Calculations on PbCd₂S₂Te [Imm2, orthorhombic] (in the unit cell of Cd₂HgS₂Te) with r²SCAN (remark: without LO-TO splitting) yield a top optical phonon of 312 cm-1.
With HSE, we obtain for HfCu₂P₂ [P-3m1, trigonal] (at a pressure of 2 GPa) (remark: without LO-TO splitting) a top optical phonon of 359 cm-1.
Calculations on CaBa₂B₂O₆ [R-3m, rhombohedral] with GGA-PBEsol (remark: without LO-TO splitting) yield a top optical phonon of 1218 cm-1.
With PET-OMat-S (machine-learned potential), we obtain for NbMnRuIr [F-43m] (-0.5% biaxial strain in the (111) plane) (remark: without LO-TO splitting) a top optical phonon of 220 cm-1.
With r²SCAN, we obtain for RbSe [P-6m2, hexagonal] (remark: without LO-TO splitting) a top optical phonon of 247 cm-1.
Calculations on CdCsAs [P4/nmm, tetragonal] with GGA-PBEsol (remark: without LO-TO splitting) yield a top optical phonon of 168 cm-1.
With r²SCAN, we obtain for AuAgI₂ [C2/m, monoclinic] (remark: without LO-TO splitting) a top optical phonon of 200 cm-1.
With GGA-PBEsol, we obtain for Li₂KF₃ [Immm, orthorhombic] ((010)-plane biaxial strain: -0.8%) (remark: without LO-TO splitting) a top optical phonon of 485 cm-1.
With DFT-LDA, we obtain for SnTl₂ZnSb₄ [I-42m, tetragonal] (remark: without LO-TO splitting) a top optical phonon of 190 cm-1.
Calculations on MgSb₄O₈ [P-1, triclinic] with HSE (remark: without LO-TO splitting) yield a top optical phonon of 675 cm-1.
Calculations on NaSiH [P2₁/m, monoclinic] with AM05 (remark: without LO-TO splitting) yield a top optical phonon of 1798 cm-1.
Calculations on ordered In₀.₅Ga₀.₅P₀.₅Sb₀.₅ [R3m, rhombohedral] (+3.6% strain applied along the [0001] axis) with r²SCAN (remark: without LO-TO splitting) yield a top optical phonon of 303 cm-1.